First-principles data

DFT-r2SCAN run on CaMg2Au [Cmcm], (001) surface, ending in Mg over CaAu finished: azimuthally averaged tensile surface stress = 0.6 N/m
DFT-r2SCAN run on L21 Ru2TiSi, (110)-oriented surface, Ru2TiSi-terminated, with Ru2TiSi beneath finished: azimuthally averaged tensile surface stress = 3.5 N/m
r2SCAN+rVV10 run on BaCuAs [P6_3/mmc], (0001)-oriented surface, terminated by half a layer of Ba, with CuAs beneath finished: azimuthally averaged tensile surface stress = 0.7 N/m
DFT-r2SCAN run on W6Fe6C [Fd-3m], (100) surface, ending in half a plane of Fe over 2 Fe and W finished: azimuthally averaged tensile surface stress = 3.5 N/m
DFT-r2SCAN run on 2H-CuScO2, (21-30)-oriented surface, CuO2-terminated, with 2 Sc beneath finished: azimuthally averaged tensile surface stress = 0.1 N/m
r2SCAN+rVV10 run on La4As3 [I-43d], (100)-oriented surface, terminated by half a layer of As, with 2 La beneath finished: azimuthally averaged tensile surface stress = 0.8 N/m
DFT-r2SCAN run on Bi2O2Te [I4/mmm], (103)-oriented surface, O-terminated, with Bi beneath finished: azimuthally averaged tensile surface stress = -0.3 N/m
DFT-r2SCAN run on GdGa [Cmcm], (110) surface, ending in Gd over Ga finished: azimuthally averaged tensile surface stress = 0.1 N/m